First-principles data

Calculations on PtFeCaSi₂ (#119) with r2SCAN yield a reflectance at 589 nm of 48.38 %, a refractive index at 589 nm of 2.709, an extinction coefficient at 589 nm of 2.690, a refractive index at 193 nm of 1.966 and an extinction coefficient at 193 nm of 1.872.
Calculations on α-V₂Zn₂O₇ (under 4.5 GPa pressure) with AK13 yield a calculated smallest direct gap of 2.350 eV.